First-principles data

cubic Gd3Ga5O12(110) covered by cubic PbS(110) / r2SCAN+rVV10 / work of separation: 1.33 J/m² / shortest distance across: 2.23 Å / interface dipole: 1.06 eV
Im-3m Nb(110) on Pnma YF3(111) / r2SCAN+rVV10 / shortest distance across: 2.15 Å / interface dipole: 1.33 eV
film of largely disordered TlZn on a-ZrO2, with 7 O/nm² at the interface / r2SCAN with HSE06 band edges (remark: a learned potential made the glass; doubtful) / hole barrier: 3.001 eV
orthorhombic BeSiN2(010) covered by tetragonal Nb5Se4(100) / r2SCAN+rVV10 / shortest distance across: 2.15 Å / interface dipole: -0.71 eV
ZnSe(001)/YGa2 interface / r2SCAN with HSE06 band edges (remark: this method failed its lab check) / electron barrier: 0.71 eV / hole barrier: 1.58 eV
matlockite-type BaHBr(001)/cubic SrTiO3(100) heterojunction / r2SCAN+rVV10 with HSE06 band edges / valence offset (film less substrate): 0.79 eV / conduction offset (film less substrate): 1.54 eV
a-DyLaO3 on a GaN substrate / r²SCAN (remark: a learned potential made the glass) / insulator density: 6.925 g/cm³ / insulator's optical permittivity: 3.981
single-layer ZrS3 contacted by CoSi2(110) / r2SCAN+rVV10 with HSE06 band edges (remark: this method failed a lab check: a barrier's change between two contacts, against spectra) / electron barrier: 0.157 eV / hole barrier: 1.867 eV
orthorhombic GeS(100)/cubic TlBr(110) heterojunction / r2SCAN+rVV10 with HSE06 band edges / valence offset (film less substrate): 0.62 eV / conduction offset (film less substrate): 0.45 eV
Pd5B2 on GaAs(001) / r2SCAN with HSE06 band edges (remark: this method failed its lab check) / electron barrier: 0.71 eV / hole barrier: 0.51 eV
Cd2SeTe(110)/PdSi interface / r2SCAN with HSE06 band edges (remark: this method failed a lab check: a barrier's change between two contacts on one III–V crystal; this method failed a lab check: a barrier's change between two nitrides or other such compounds on Si or Ge) / electron barrier: -0.11 eV / hole barrier: 1.20 eV
W(110) on Ti2N(111) (anti-rutile structure) / r2SCAN+rVV10 / work of separation: 3.93 J/m² / work of adhesion (at most twice the metal's surface energy): 3.93 J/m² / contact angle: 90 degrees / spacing: 2.06 Å
amorphous Tm0.9Zn0.1O1.45 on Ge / r2SCAN with hybrid band edges (remark: a learned potential made the glass; this method failed its lab check; 4f levels left out) / electron barrier: 2.531 eV / hole barrier: 2.23 eV
LuSi on AlN(000-1) / r²SCAN / interface energy: 1.89 J/m²
3C-Ag(111) covered by D019 Ti3Al(0001) / r2SCAN+rVV10 / work of separation: 3.18 J/m² / shortest distance across: 2.80 Å / contact potential: -0.12 eV
single-layer GaTe contacted by Pt(110) / r2SCAN+rVV10 / unrelaxed work of separation: 1.454 J/m² / spacing: 2.311 Å / work function of the contact: 5.288 eV / change of vacuum level on adding the sheet: -0.890 eV